Simulation summary

| Crystal | Symmetry | Method | Best power factor with electrons, as a mean over directions, by a model fitted to full matrix elements [μW/(cm K²)] |
|---|---|---|---|
| MgBeSi2P4 | I-4 | a model fitted to full electron-phonon transport (PBEsol, on bands fitted to HSE06's) | 18 |
| molybdenum sulfoselenide | P$\bar{3}$m1, no. 164 | a model fitted to full electron-phonon transport (PBEsol, on bands fitted to HSE06's) | 48 |
| zincblende zinc telluride | - | a model fitted to full electron-phonon transport (PBEsol, on bands fitted to HSE06's, with spin-orbit coupling) | 8.4 |
| Mg2ZnO3 | P-3m1 | a model fitted to full electron-phonon transport (PBEsol, on bands fitted to HSE06's) | 4.2 |